{"formula": "AgNbN2", "sg": "R-3m", "xc": "DFT-r2SCAN", "calculated min. direct gap [eV]": 1.344}
{"formula": "HgSiNBi", "sg": "#156", "xc": "DFT-PBE", "elastic Debye temperature θD [K]": 159.6}
{"formula": "Cu2InAlO4", "sg": "Imm2", "xc": "DFT-PBE", "a [Å]": 3.101, "unit-cell parameter b [Å]": 23.02, "c-axis lattice parameter [Å]": 5.483, "density [g/cc]": 5.651, "avg. NN distance rNN [Å]": 1.910, "distance from aluminum to the closest atom in its first coordination shell [Å]": 1.919}
{"formula": "Na2NbNO6", "sg": "R32", "case": "at 7.5 GPa", "xc": "DFT-PBEsol", "volume change [%]": -18.02}